Calculated properties

compound; symmetry; system; method; remark; calculated energy gap [eV]; experiment
LaAg4In; No. 65; -; DFT (PBEsol); -; 0.00; -
Si5S6; C2/m; -0.8% uniaxial strain along [100]; HSE06 hybrid DFT; -; 0.00; -
In4GaSb2As3; Cm; -; HSE06 hybrid DFT; -; 0.19; -
SrPtSn; No. 198; -; SG4; -; 0.00; -
ZnSe; No. 194; -; LDA+SOC; -; 0.00; ZnSe (cubic, F-43m): band gap = 2.67 eV (300 K)
Ba4NiAgO8; Cmmm; +2% uniaxial strain along [100]; r2SCAN-L; -; 0.00; -
Ti6O; No. 163; -1% biaxial strain in the (0001) plane; PBEsol+DMFT; -; 0.00; -
YScCu2O4; P-3m1; -3.6% biaxial strain in the (0001) plane, other dimensions held; B3PW91; -; 4.14; -
6H-BaRuO3; P63/mmc; -; MGGAC; -; 0.00; -
Si3GeC4; Amm2; -; DFT-LDA; -; 1.85; -
MnIr2Al4; R-3m; -; HSE12s; -; 0.00; -
Ag2ZnSnSTe3; Cm; -1% biaxial strain in the (001) plane; PBE0; -; 1.07; -
Pd2Au8InSn; P-1; -2.25% biaxial strain in the (001) plane; vdW-DF2; -; 0.00; -
Mn4SSe2Te; No. 25; at 2 GPa; DFT (PBEsol); -; 0.00; -
AlMo5; Cmmm; +0.75% biaxial strain in the (010) plane; HSE06 hybrid DFT; -; 0.00; -
C14H14I6Sn; No. 9; at 3 GPa; B3PW91; -; 1.19; -
ScTaFeGe2; No. 12; -; HSE03; -; 0.00; -
CaSiF6; No. 148; +2% uniaxial strain along [0001]; PBE0; -; 10.51; -
In6AlAs6P; R3m; -2% biaxial strain in the (0001) plane; DFT (PBEsol); -; 0.00; -
Zr3S2Se2Te2; No. 156; -; TASK; doubtful: so small a gap may close between the k-points; 0.03; -
TiZrS2Se2; No. 12; -; HSE06+D3(BJ); -; 0.45; -
Cd5Mg2Te7; No. 160; -1.6% uniaxial strain along [0001]; r2SCAN meta-GGA; -; 1.51; -
Ca3PbSe4; No. 123; -; r2SCAN meta-GGA; -; 1.43; -
KTaO3; No. 221; +1% biaxial strain in the (110) plane; HSE06 hybrid DFT; -; 3.43; unstrained KTaO3 (Pm-3m): band gap = 3.42 eV
In2GaAl2N5; No. 119; -; HSE06 hybrid DFT; -; 2.09; -
MgIn2SiN4; No. 121; -; DSH; -; 2.75; -
Zr4PtCu; No. 97; -; DFT (PBEsol); -; 0.00; -
TiNbSb; P4/nmm; -; r2SCAN meta-GGA; -; 0.00; -
KNbSe2; P63/mmc; -; revPBE0; -; 1.86; -
orthorhombic BeSiN2; No. 33; -; DD-r2SCANH; -; 7.44; -
half-Heusler TiPtGe; -; -; r2SCAN+rVV10; -; 1.10; -
Ni3Li; No. 25; -; HSEsol; -; 0.00; -